DFT results

r2SCAN+rVV10 predicts that trigonal CsH6NiRb (P3m1, #156) has an electrons per atom (filled shells, Cs 5p) of 6.0, a band centre from the valence band top (filled shells, Cs 5p) of -6.96 eV, an electrons per atom (filled shells, Rb 4p) of 6.0, a band centre from the valence band top (filled shells, Rb 4p) of -9.63 eV, an electrons per atom (filled shells, Ni 3d) of 8.7 and a band centre from the valence band top (filled shells, Ni 3d) of -0.76 eV.

DFT-r2SCAN predicts that tetragonal Co2NiP (I-4, #82) has a magnetisation of 0.31 T and a spin polarisation at Fermi level of -18 %.

DFT-r2SCAN gives Zr3Sb (I-4) a bulk modulus of 110 GPa.

r2SCAN+rVV10 gives cubic Cl12KPu4 (Im-3, #204) a volume of 32.3 Å³ per atom.